When the band of the O-H stretch of OH bonded to Hf (the 3rd highest in wavenumber of 3 such; one mode per cell) at the reacting site before the step Hf-O-H* + SiH3(NiPr2) → Hf-O-SiH3* + HNiPr2 (earlier: HfCl4 binds at O-H and loses Cl as HCl, then H2O replaces the grafted group's Cl with OH, releasing HCl (three times)) on α-cristobalite SiO2(101) with 4.9 single silanols per nm² (1.6 nm² cell) is calculated with rev-vdW-DF2 (remark: not checked against measurements), the infrared intensity (per cell, field normal to the surface) is 19 km/mol.
When the band of the twist of SiH2 bonded to Cl and Ge (one mode per cell) at the reacting site after the step SiH2Cl2(g) → SiH2Cl* + Cl* (at neighbouring atoms of two dimers in one row (bare Ge and bare Ge)) on otherwise H-passivated Si(001)-(2×1) surface (cell area 2.4 nm²) is calculated with DFT (PBEsol) (remark: not checked against measurements; the product may have lower forms), the infrared intensity (per cell, field normal to the surface) is 2.5 km/mol.